formula; symmetry; method; HSE06 band gap including spin–orbit coupling [eV]; topological bandgap E_g,topo (HSE06) [eV]
Bi2Au3Na3; R-3m; HSE06 with spin-orbit coupling; 0.00; 0.00
Tl5Te3; I4/mcm; HSE06 with spin-orbit coupling; 0.00; 0.00